{"compound": "Cd2Zn6S5Se3", "space_group": "No. 156", "method": "HSE06", "calculated direct band gap [eV]": 1.853, "direction-averaged hole mass mh (harmonic mean) [m₀]": 0.463}
{"compound": "Nb3W2", "space_group": "R-3m", "method": "PET-OMAD-S (machine-learned potential)", "average volume per atom [Å^3/atom]": 17}
{"compound": "Nb2O2IBr3", "space_group": "No. 1", "method": "r2SCAN+D3(BJ)-ATM", "E_mix (ref. NbOBr2 and NbOI2, both C2) [meV/atom]": 2.413}
{"compound": "PdSi2", "space_group": "No. 140", "method": "SevenNet-0 (machine-learned potential)", "formation enthalpy [eV/atom]": -0.2}